Calculated properties

- In-Ga-Zn oxide (amorphous, 1:3:6 metal atomic ratio), O atom (bonded to 2 Ga and 1 Zn at 1.86 to 1.98 Å), undefected host, quenched structure no. 4: LAK on r2SCAN geometries (remark: such values missed their lab check; a learned potential made the glass) oxygen-17 quadrupolar coupling C_Q 4.74 MHz